ion-pair production in the gas phase (e + SiBr$_{2}$ → SiBr⁺ + Br⁻ + e); B2GP-PLYP-D3(BJ)//ωB97X-D3(BJ) (remark: not checked against measurements); thermochemical threshold at 0 K 7.65 eV
the reaction chain-C6* → CCCCC* + C* on Si-terminated NbSi2(10-12), chain-C6: a chain of bare carbon atoms; r2SCAN+rVV10//rev-vdW-DF2 (remark: the same calculation in rev-vdW-DF2 missed its lab check; the surface itself rearranges); energy barrier for the surface reaction from the adsorbed initial state 2.07 eV
aqueous [Ga(C2H4N4)(OH)(H2O)4]²⁺, octahedral, singlet, ligand bound by 1 ring N, protonated at ring N; ligand, in any protonation state: 3-amino-1,2,4-triazole; B3LYP-D4/C-PCM with no outer waters; max. harmonic vib. freq. 3822 cm^-1
dissociation of adsorbed AlHCl$_{2}$ into adsorbed AlHCl and Cl on the Al/Co-terminated CoAl(110) surface; r2SCAN+rVV10//rev-vdW-DF2 (remark: the same calculation in rev-vdW-DF2 missed its lab check; the slab's lower magnetic state isn't used); energy barrier for the surface reaction from the adsorbed initial state 0.04 eV; transition-state level on the energy profile, with the gas-phase reactant as zero -3.01 eV